Calculated properties

[DFT-r2SCAN] CuMoO₄-III, (010) slab, 9.7 Å thick film (remark: not the ground state; doubtful: two programs disagree under PBEsol): net spin moment = 0.17 μB per atom
[BLYP] LaCu₂O₄ [#88] (remark: doubtful: the run may have ended in a false, metastable or unconverged electronic or spin state): net spin moment = 0.00 μB per atom
[DFT-r2SCAN] Ti₄NbGa₃ [#140], (101) slab, 11.2 Å thick film: net spin moment = 0.43 μB per atom
[DFT-PBEsol] CrAlF₆ [#148], (112̄0) slab, 12.4 Å thick film: net spin moment = 0.38 μB per atom
[DFT (LDA)] CoCu₂ [#10], (110) slab, 8.5 Å thick film: net spin moment = 0.54 μB per atom
[r2SCAN+D3(BJ)] double perovskite MgLa₂IrO₆, (010) slab, 11.2 Å thick film: net spin moment = 0.10 μB per atom
[SOGGA] PrCrO₄ [#141]: net spin moment = 0.50 μB per atom
[DFT-PBEsol] TaCo4Ga3 [I4/mmm], (100) surface, 8.2 Å film: net spin moment = 0.00 μB per atom